{"formula": "amorphous SiBCN containing 8 atomic percent hydrogen (modeled as Si28B24N54C8H10)", "case": "one HF molecule, one cell's bottleneck, 5 Si/4 B/1 C/8 N ring, center 1.73 Å from nearest pristine-glass atom, min. contact 1.79 Å (F–H)", "xc": "r2SCAN+rVV10", "remark": "not checked against measurements; the glass is a bond-switching model; for the intact gas, which may also react with the glass", "ETS − E_gas for permeation (TS: highest point of the easiest path through the glass, gas: free-gas reference state) [eV]": -0.20, "ETS − E_min for diffusion (TS: highest point of the easiest path through the glass, min: lowest-energy site) [eV]": 0.71, "ΔZPE (permeation barrier) [eV]": 0.05}
{"formula": "SiO2 glass with six Si atoms per OH group (represented by Si36O75H6)", "case": "one H2O molecule, in the limiting constriction of one cell, whose centre lies 2.34 Å from the nearest atom of the undistorted network, shortest contact 2.34 Å for H···O", "xc": "r2SCAN+rVV10", "remark": "not checked against measurements; the glass is a bond-switching model; a lower path may be missing", "ETS − E_gas for permeation (TS: highest point of the easiest path through the glass, gas: free-gas reference state) [eV]": -0.24, "ETS − E_min for diffusion (TS: highest point of the easiest path through the glass, min: lowest-energy site) [eV]": 0.56, "ΔZPE (permeation barrier) [eV]": 0.08}
{"formula": "reduced-density amorphous SiO2", "case": "one Cl2 molecule, diffusion bottleneck of a single cell, in an Si10O10 ring, centered 2.81 Å from the closest atom of the guest-free glass, closest contact d(Cl–O) = 2.98 Å", "xc": "rev-vdW-DF2 on r2SCAN+rVV10 geometries", "remark": "not checked against measurements; the glass is a bond-switching model", "ETS − E_gas for permeation (TS: highest point of the easiest path through the glass, gas: free-gas reference state) [eV]": -0.11, "ETS − E_min for diffusion (TS: highest point of the easiest path through the glass, min: lowest-energy site) [eV]": 0.44}
{"formula": "amorphous hydrogenated silicon carbonitride (a-SiCN:H) containing 39 at.% hydrogen (Si36N22C28H54 model)", "case": "one HCl molecule, site: one cell's bottleneck, ring: 9 Si, 6 C, 3 N, center to nearest atom of undisturbed glass: 2.03 Å, shortest contact: H–C 1.95 Å", "xc": "r2SCAN+rVV10", "remark": "not checked against measurements; the glass is a bond-switching model; for the intact gas, which may also react with the glass; the top is approximate, as no saddle converged", "ETS − E_gas for permeation (TS: highest point of the easiest path through the glass, gas: free-gas reference state) [eV]": 0.56, "ETS − E_min for diffusion (TS: highest point of the easiest path through the glass, min: lowest-energy site) [eV]": 0.94, "ΔZPE (permeation barrier) [eV]": 0.05}
{"formula": "amorphous hydrogenated silicon with 10 at.% hydrogen content (simulated as H12Si108)", "case": "one HF molecule, in the bottleneck ring (10 Si) of one supercell, centered 2.02 Å from the nearest atom of the undistorted network, nearest contact 2.22 Å (H–Si)", "xc": "rev-vdW-DF2 on r2SCAN+rVV10 geometries", "remark": "not checked against measurements; a learned potential made the glass; bonds of the glass change; for the intact gas, which may also react with the glass; another electronic state may be lower; one of the path's saddles is unconfirmed, so the barrier may be too low", "ETS − E_gas for permeation (TS: highest point of the easiest path through the glass, gas: free-gas reference state) [eV]": 2.15, "ETS − E_min for diffusion (TS: highest point of the easiest path through the glass, min: lowest-energy site) [eV]": 2.53}
{"formula": "amorphous carbon-doped silicon oxide (SiCOH) with a methyl/Si molar ratio of one third (represented by Si30C10O55H30)", "case": "one Xe atom, in the limiting constriction of one cell, whose centre lies 2.05 Å from the nearest atom of the undistorted network, shortest contact 2.82 Å for Xe···H", "xc": "r2SCAN+rVV10", "remark": "not checked against measurements; the glass is a bond-switching model", "ETS − E_gas for permeation (TS: highest point of the easiest path through the glass, gas: free-gas reference state) [eV]": 0.78, "ETS − E_min for diffusion (TS: highest point of the easiest path through the glass, min: lowest-energy site) [eV]": 1.01, "ΔZPE (permeation barrier) [eV]": 0.01}
{"formula": "Si28B6P4O75 model of BPSG with three B and two P for every 14 Si", "case": "one Kr atom", "xc": "rev-vdW-DF2 on r2SCAN+rVV10 geometries", "remark": "not checked against measurements; the glass is a bond-switching model; in some cells counted from a lower form of the glass", "activation energy for permeation, from the gas phase to the top of the easiest path through the glass (median of 5 cells) [eV]": 1.59, "energy barrier for diffusion along the easiest path through the glass (highest point minus lowest-energy site, median of 5 supercells) [eV]": 1.71}
{"formula": "vitreous Al2SiO5", "case": "one N2 molecule", "xc": "r2SCAN on r2SCAN+rVV10 geometries", "remark": "not checked against measurements; a learned potential made the glass; in some cells a lower path may be missing, or the top is approximate, as no saddle converged", "activation energy for permeation, from the gas phase to the top of the easiest path through the glass (median of 5 cells) [eV]": 3.21}
{"formula": "F-doped silicon oxide (SiOF) with 7 at.% F (amorphous Si36F8O68 model)", "case": "one He atom, diffusion bottleneck of a single cell, in an Si8O8 ring, centered 2.41 Å from the closest atom of the guest-free glass, closest contact d(He–O) = 2.52 Å", "xc": "PBE0-D3(BJ) on r2SCAN+rVV10 geometries", "remark": "not checked against measurements; the glass is a bond-switching model", "ETS − E_gas for permeation (TS: highest point of the easiest path through the glass, gas: free-gas reference state) [eV]": 0.07, "ETS − E_min for diffusion (TS: highest point of the easiest path through the glass, min: lowest-energy site) [eV]": 0.11}
{"formula": "porous organosilicate glass (SiCOH) with two methyl groups to three Si (modelled as Si27C18O45H54)", "case": "one HCl molecule", "xc": "PBE0-D3(BJ) on r2SCAN+rVV10 geometries", "remark": "not checked against measurements; the glass is a bond-switching model; in some cells a lower path may be missing, or the top is approximate, as no saddle converged, or the gas only turns or shifts at the saddle", "activation energy for permeation, from the gas phase to the top of the easiest path through the glass (median of 5 cells) [eV]": -0.24, "energy barrier for diffusion along the easiest path through the glass (highest point minus lowest-energy site, median of 5 supercells) [eV]": 0.19}
{"formula": "amorphous Si4O5N2", "case": "one Ne atom, at one cell's bottleneck, in a ring of 7 Si, 3 N and 4 O atoms, centred 2.2 Å from the nearest atom of the undisturbed glass, closest contact Ne to O 2.40 Å", "xc": "r2SCAN+rVV10", "remark": "not checked against measurements; a learned potential made the glass", "ETS − E_gas for permeation (TS: highest point of the easiest path through the glass, gas: free-gas reference state) [eV]": 0.29, "ETS − E_min for diffusion (TS: highest point of the easiest path through the glass, min: lowest-energy site) [eV]": 0.45, "ΔZPE (permeation barrier) [eV]": 0.03}
{"formula": "amorphous ZrO2", "case": "one Kr atom, at one cell's bottleneck, in a ring of 5 Zr and 5 O atoms, centred 1.12 Å from the nearest atom of the undisturbed glass, closest contact Kr to O 2.48 Å", "xc": "r2SCAN on r2SCAN+rVV10 geometries", "remark": "not checked against measurements; a learned potential made the glass; bonds of the glass change; one of the path's saddles is unconfirmed, so the barrier may be too low; a lower path may be missing", "ETS − E_gas for permeation (TS: highest point of the easiest path through the glass, gas: free-gas reference state) [eV]": 6.28, "ETS − E_min for diffusion (TS: highest point of the easiest path through the glass, min: lowest-energy site) [eV]": 4.25}
{"formula": "amorphous AlN", "case": "one Ne atom, at one cell's bottleneck, in a ring of 4 Al and 4 N atoms, centred 1.24 Å from the nearest atom of the undisturbed glass, closest contact Ne to Al 1.94 Å", "xc": "rev-vdW-DF2 on r2SCAN+rVV10 geometries", "remark": "not checked against measurements; a learned potential made the glass; bonds of the glass change", "ETS − E_gas for permeation (TS: highest point of the easiest path through the glass, gas: free-gas reference state) [eV]": 4.32, "ETS − E_min for diffusion (TS: highest point of the easiest path through the glass, min: lowest-energy site) [eV]": 3.74}
{"formula": "phosphosilicate glass with one P to eight Si (modelled as Si32P4O74)", "case": "one NO molecule, at one cell's bottleneck, in a ring of 9 Si, 1 P and 10 O atoms, centred 2.25 Å from the nearest atom of the undisturbed glass, closest contact N to O 2.37 Å", "xc": "rev-vdW-DF2 on r2SCAN+rVV10 geometries", "remark": "not checked against measurements; the glass is a bond-switching model; the search can miss sites where the gas takes an electron or reacts", "ETS − E_gas for permeation (TS: highest point of the easiest path through the glass, gas: free-gas reference state) [eV]": 0.61, "ETS − E_min for diffusion (TS: highest point of the easiest path through the glass, min: lowest-energy site) [eV]": 0.87}
{"formula": "amorphous Si-O-C network in which 9% of the atoms are C and none are H (model stoichiometry Si42C10O64)", "case": "one HCl molecule, at the bottleneck of one simulation cell, within a ring of 12 Si, 1 C and 11 O, centered 2.72 Å from the nearest atom of the unperturbed glass, shortest contact H···O 1.94 Å", "xc": "r2SCAN on r2SCAN+rVV10 geometries", "remark": "not checked against measurements; the glass is a bond-switching model; for the intact gas, which may also react with the glass; the top is approximate, as no saddle converged", "ETS − E_gas for permeation (TS: highest point of the easiest path through the glass, gas: free-gas reference state) [eV]": 0.05, "ETS − E_min for diffusion (TS: highest point of the easiest path through the glass, min: lowest-energy site) [eV]": 0.24}
{"formula": "vitreous HfO2", "case": "one Ne atom, diffusion bottleneck of a single cell, in an Hf5O5 ring, centered 0.82 Å from the closest atom of the guest-free glass, closest contact d(Ne–O) = 2.18 Å", "xc": "rev-vdW-DF2 on r2SCAN+rVV10 geometries", "remark": "not checked against measurements; a learned potential made the glass; bonds of the glass change", "ETS − E_gas for permeation (TS: highest point of the easiest path through the glass, gas: free-gas reference state) [eV]": 2.30, "ETS − E_min for diffusion (TS: highest point of the easiest path through the glass, min: lowest-energy site) [eV]": 1.79}